Simulation summary

With HSE06 hybrid DFT, we obtain for SnGaPt4 [P4/mmm] a calculated band gap of 0.0 eV.